| Compound | Symmetry | System | Theory | WF [eV] |
|---|---|---|---|---|
| CrWCN | #156 | (11-20) face, 8.4-Å-thick slab | DFT-PBEsol | 4.68 |
| Ir2Co3Ag intermetallic | #156 | (11-20) face, 6.6-Å-thick slab | DFT (r2SCAN) | 4.47 |
| ordered CoSn0.5Ge0.5 | #14 | (001) face, 8.1-Å-thick slab | HISS | 4.66 |
| Au2Ag2SnBi | I4mm | (100) surface, 8.3 Å film | DFT-PBEsol | 4.32 |